Calculated properties

Formula & Symmetry & Case & Theory & Remark & Result \\
\hline
the reaction C2H2* → 2 CH* on Mo(111) & - & - & rev-vdW-DF2 & this method missed its lab check; the saddle has no imaginary mode on a rigid slab & activation energy from the adsorbed reactant 1.01 eV; apparent activation energy relative to the gas-phase reactant -2.47 eV \\
fluorinated β-Ga2O3(010) with 11.6 F/nm² & - & ligand transfer F* + SnCl4 → Cl* + SnFCl3, which hands Cl to a top Ga atom (originally bonded to 3 F and 2 O), 1.37 nm² cell & r²SCAN+rVV10 & the surface is metastable, as it has a lower form & interatomic Cl-Ga distance in the activated complex (bond made by the reaction) 2.23 Å; interatomic Sn-F distance in the activated complex (bond made by the reaction) 2.02 Å; r(Sn-Cl) at the TS, bond broken 2.97 Å; F–Ga distance at the saddle point, shorter of two bonds broken by the reaction 1.94 Å; F–Ga distance at the saddle point, longer of two bonds broken by the reaction 4.50 Å; lower limit of the imaginary vibrational frequency at the transition state 39 cm^-1 \\
methyl-capped low-cristobalite SiO2(101) with 2.4 trimethylsiloxyl groups and 2.4 OH per nm² & - & etch step (*O)Si(CH3)3 + HF(g) + MeOH(g) → (*O)SiF(CH3)2 + CH3OH(g) + CH4(g) (HF replacing CH3, with MeOH as the proton's relay), 1.63 nm² cell & r²SCAN+rVV10 & - & transition-state Bader charge of the reacting Si atom 3.08 e; transition-state Bader charge of the reacting C atom -0.71 e; transition-state Bader charge of the reacting F atom -0.87 e; transition-state Bader charge of the reacting O atom -1.15 e \\
monoclinic HfO2(010) slab contacted on both sides by TiN(001) & - & Ti atom (bonded to 1 H at 1.71 Å and 6 N at 2.11 to 2.17 Å; bonded to the added H; 2.1 Å into the electrode from the electrode's outer plane) at interstitial H (3.1 Å into the electrode from the electrode's outer plane) in a stack & r²SCAN & one small model of the interface; the stack has a lower, rebuilt form & titanium net charge from Bader partitioning of the ground-state density 1.78 e \\
the gas-phase dissociative electron attachment e⁻ + IrCp(CO)(PF3) → Ir(CO)(PF3) + Cp⁻ & - & - & B2GP-PLYP-D3(BJ)//ωB97X-D3(BJ) & not checked against measurements & 0 K thermochemical threshold energy 2.77 eV \\
pseudomorphic Cu on Pt(111) & - & - & rev-vdW-DF2 & the same calculation in r2SCAN+rVV10 missed its lab check on wetting & ΔE per atom for adding monolayer 1 from unstrained bulk metal (< 0 for wetting) -0.13 eV; formation energy per atom of monolayer 2 relative to the unstrained bulk metal 0.03 eV; formation energy per atom of monolayer 3 relative to the unstrained bulk metal 0.12 eV; change in surface free energy from the first ML at 0 K, with the metal chemical potential set to the bulk metal -0.30 J/m^2; cohesive energy per atom of the first monolayer on the substrate, including film–substrate bonding, vs. free atoms (positive = bound) 3.73 eV; energy change per atom on swapping the first monolayer with the substrate's outermost layer -0.30 eV \\
hydroxyl-covered (0001) face of alpha-Al2O3 with 15.3 bridged OH groups/nm² & - & band of the bend of OH bonded to two Al (the 3rd highest in wavenumber of 4 such; 4 modes per cell) at the reacting site after the step O-H* + O-MoF5* → (O)2MoF4* + HF (earlier: MoF6 binds at O-H and loses F as HF), 1.4 nm² cell & rev-vdW-DF2 & such values missed their lab check in r2SCAN+rVV10; the product may have lower forms & mean harmonic wavenumber weighted by IR intensity 808 cm^-1 \\
free-standing pristine monolayer 1H-WSe2, at 2% biaxial tension & - & - & HSE06+rVV10 on r²SCAN+rVV10 geometries & - & ε_HOMO relative to E_vac -5.65 eV; vacuum-referenced LUMO energy -3.86 eV \\
tungsten disilicide (WSi2) & - & surface step with line direction [1-10] on the (110) plane, C11b structure, unreconstructed, one layer high, from the vicinal (2 2 -1) surface with terraces 15.6 Å wide, lowest-energy edge termination in PBEsol at midway chemical potentials, whose least coordinated atom is Si with 5 neighbours, with 1 more Si atom per period than the crystal and its terraces would have & GGA-PBEsol & rough, as it depends on the slab's thickness; such dipoles came out smaller than the few measured ones & step dipole per period along the edge (positive values lower the work function) -0.036 D \\
bixbyite indium oxide & - & Ge_In-N_O pair, charge +3, spin 1/2, on the In site with 6 O at a mean 2.19 Å, about C1 symmetry, nucleus: In with 5 O at 2.09 to 2.17 Å, 3.03 Å from the atom with the most spin & HSE & the isotropic part lacks core polarization & ¹¹⁵In HFC tensor principal value closest to zero -14.3 MHz; indium-115 hyperfine tensor eigenvalue with the second-largest absolute value -19.4 MHz; largest-magnitude principal component of the indium-115 hyperfine interaction -20.1 MHz \\
Si-O scission by HF with H3PO4 (aqueous, SiO2 modeled as the cluster SiF3-OSiH3) & - & 3 further explicit waters, etchant at 1 mol/L, its parts already together, associative path & PBE0-D3(BJ)/SMD//B3LYP-D4 & this method missed its lab check & Gibbs free energy barrier at 25 °C (largest rise from the reactants or any preceding minimum) 40.2 kJ mol⁻¹; common logarithm of the transition-state theory (TST) rate per bond per second with 1 molar pre-associated etchant at 25 °C 5.8 \\
ML SnTe (structure type: SnS) & - & at +2% strain along the armchair axis with the other axis held, relaxed from a polar start & PBEsol with spin-orbit coupling & not checked against measurements & valence band maximum relative to the vacuum above (at 0.80 of the way from Γ to X) -4.023 eV; CBM at 0.83 of Γ→Y vs. vacuum (top surface) -3.637 eV \\
reaction of Si(CH3)4 with SiH4 to form CH3Si(CH3)2SiH3 and CH4 in the gas phase & - & - & PW6B95-D3(BJ)//ωB97X-D3(BJ) & not checked against measurements & enthalpy change from reactants to products at 298 K -0.5 kJ mol⁻¹ \\
gaseous FeF(CO)4⁺ & - & quintet, cation of: tetracarbonylfluoroiron & ωB97X-D3(BJ) & a ground state's spin is unsure & maximum bond angle θ(C-Fe-F) 114 ° \\
fluorinated m-HfO2(-111), F areal density 18.3 × 10¹⁴ cm⁻² & - & reaction Hf* + CO(g) → Hf(CO)* at a top Hf atom (originally bonded to already come out onto the surface, 6.3 Å from its site, and has 6 F), in a rebuilt form of the surface, 1.31 nm² cell & RPBE//r²SCAN+rVV10 & not checked against measurements; a state may be metastable; the surface has many rebuilt forms, and lower ones may exist; the surface is metastable, as it has a lower form & ligand-uptake reaction energy 1.05 eV \\
free-standing 2H-MoSe2 monolayer with Zr at the Mo site & - & - & rev-vdW-DF2 & such values missed their lab check & donor level (+/0) above Ev -0.20 eV; donor level (+/0) below Ec 1.69 eV; ε(+1/0) vs. vacuum -5.73 eV; acceptor level (0/-) above Ev 0.51 eV; acceptor level (0/-) below Ec 0.98 eV; ε(0/-1) vs. vacuum -5.02 eV \\
gas-phase reaction Ir(MeCp)(C2H4)2 → Ir(C2H4)2 + MeCp & - & - & PBE0-D3(BJ) & - & closest Ir···C distance to the leaving ligand in the undissociated reactant 2.175 Å; longest Ir–C distance to the leaving group in the reactant 2.273 Å; total bond order to the leaving ligand (Wiberg-Mayer analysis) 1.27; q_Bader(leaving ligand) in the reactant -0.19 e; unrelaxed electronic dissociation energy 526 kJ mol⁻¹ \\
amorphous Ta2O5 with 4.7 OH/nm² & - & reaction [C2H5O]* + MoCl5 → Cl* + [C2H5O]MoCl4 at a full inhibitor layer of ethanol (bound by EtOH + OH* → C2H5O* + H2O; 4.7 per nm²), 1.27 nm² cell, gas at 10 Pa & transition-state theory on HSE06-D3(BJ)//r²SCAN+rVV10 & not checked against measurements; in the adsorbed product the ligand only bridges to the surface; one patch of a glass that a learned potential made; the slab has a lower form; with estimated vibrations & activation energy from the local Arrhenius slope for gaseous product desorption at 400 °C 0.97 eV; lg(k_des/s⁻¹) for gaseous product desorption, T = 400 °C 11.2 \\
an isolated pair of neutral Ti and Cr atoms & - & lowest electronic state found, spin-unrestricted & scalar-relativistic CCSD(T) & unlike r2SCAN's & N↑ − N↓ at 1.3 Å separation 0.00 \\
amorphous TiO2 with 4.1 OH/nm² & - & reaction [C4H11O3P]* + Ru(tmm)(CO)3 → [C4H11O3P]Ru(tmm)(CO)2* + CO (Ru(tmm)(CO)3 = tricarbonyl(trimethylenemethane)ruthenium) at a full inhibitor layer of butylphosphonic acid (bound by BuPO3H2 + OH* → PC4H10O3* + H2O; 3.4 per nm²), 1.46 nm² cell & ωB97M-V//r²SCAN+rVV10 & not checked against measurements; one patch of a glass that a learned potential made; the separated products may be too high & reaction energy including product desorption, relative to the separated reactants 0.56 eV \\
diamond cubic Si & Fd-3m & Pt on Si's site, net spin 0 μB at charge 0 and 1 μB at charge -1 & HSE & the spin is unsure; other motions may carry the capture; the carrier changes its orbital on the way; such barriers missed their lab check, and real ones can be far lower & Marcus hole-capture barrier, q = -1 0.98 eV \\
Y-doped tetragonal (P42/nmc) Hf0.5Zr0.5O2 with Y on 12.5% of cation sites and compensating vacancies on 3.12% of O sites & - & stress-free, one quasi-random Hf14Zr14Y4O62 cell & r²SCAN+rVV10 & - & effective coordination number of oxygen 3.5; mean bond length around O 2.165 Å \\
amorphous phase of In-Ga-Zn-O with 3:1:2 cation stoichiometry & - & Zn atom (bonded to 4 O at 1.97 to 2.05 Å), defect-free, quenched sample 2 & HSE06 on r²SCAN geometries & such values missed their lab check; a learned potential made the glass & zinc-67 quadrupolar coupling C_Q 16.6 MHz \\
V_O + H near the interface of a-Al2O3 on a-InGaZnO4 & - & 2.0 Å into the amorphous Al2O3 from interface 1 & HSE & one site in one model; a metastable level; the passivant doesn't stay bonded at the defect; its depth differs with its charge; this method missed its lab check & (+2/+1) charge transition level above the VBM of amorphous InGaZnO4 1.87 eV \\
cubic zincblende Al0.83Sc0.17N having O on 12.5% of its anion sites and compensating vacancies on 4.17% of its cation sites & - & stress-free, one quasi-random Al38Sc8N42O6 cell & r²SCAN+rVV10 & - & effective coordination number of oxygen 2.7; mean bond length around O 1.848 Å \\
silver (Ag) & Fm-3m & unsupported Ø 1.06 nm nanowire with [100] axial orientation, made, 21 atoms per repeat & r²SCAN & not checked against measurements & formation energy per atom relative to the parent bulk crystal at 0 K 0.459 eV/atom; (E − E_bulk)/A at 0 K (A the nominal surface area) 1.13 J/m^2 \\
Bi2 Pt3 Se2 & I213 & r2SCAN structure & PBEsol + Boltzmann transport with a constant mean free path & not checked against measurements & three-axis-averaged transverse orbital Δρ/ρ(0) at Bℓ = 100 T nm (ℓ the mean free path) 1.2 %; three-axis-averaged transverse orbital Δρ/ρ(0) at Bℓ = 1000 T nm (ℓ the mean free path) 55 %; three-axis-averaged longitudinal orbital magnetoresistance at Bλ = 100 T·nm 0.61 %; three-axis-averaged longitudinal orbital magnetoresistance at Bλ = 1000 T·nm 19 % \\
the reaction CH2NH2* → CHNH2* + H* on Ru(10-15) & - & - & r²SCAN+rVV10//rev-vdW-DF2 & not checked against measurements & ΔEr (each adsorbed species calculated separately) -0.06 eV \\
W (110), bare & - & 1,2,4-triazole adsorbed, 1.13 nm² cell & rev-vdW-DF2//r²SCAN+rVV10 & this method missed its lab check on desorption & molecular E_ads, negative for exothermic adsorption -2.18 eV \\
capture of a free electron by vapor-phase Co(SiH3)(CO)3 with dissociation to Co(SiH3)(CO)2⁻ + CO & - & - & ωB97M-V//ωB97X-D3(BJ) & not checked against measurements; the double hybrid and the other functionals disagree & 0 K thermochemical threshold energy -0.61 eV \\
CuAl2 & I4/mcm & Mg on Al's site, rich limits set by the pure elements or spontaneous vacancies, ignoring other compounds & PBEsol on r²SCAN geometries & not checked against measurements & Mg impurity formation energy in the Cu-rich limit, referenced to bulk Mg -0.05 eV; Mg impurity formation energy in the Al-rich limit, referenced to bulk Mg 0.21 eV \\
electron-impact ion-pair formation from gas-phase CHF2Cl giving CHF2⁺ and Cl⁻ & - & - & ωB97M-V//ωB97X-D3(BJ) & not checked against measurements & 0 K thermochemical threshold energy 8.72 eV \\